First-principles data

When RuPt5 (C2/m) (at 16 GPa) is calculated with MACE-MPA-0 (machine-learned potential), the bulk elastic modulus is 349 GPa.

We ran PET-OMat-S (machine-learned potential) on Sb2AsTe (R-3m) and found that its bulk elastic modulus is 65 GPa.

We ran PET-MAD-S 1.6 (machine-learned potential) on Sr3N2 (R-3c) and found that its bulk elastic modulus is 55 GPa.

We ran PET-MAD-S 1.6 (machine-learned potential) on Nb2MoPt (P4/mmm) and found that its bulk elastic modulus is 186 GPa.